DFT results

When monoclinic Y3GdO4F4 (Cm) is calculated with DFT-PBEsol, the avg. distance from Gd to its 8 NNs is 2.363 Å and the avg. distance from Y to its 8 NNs is 2.337 Å.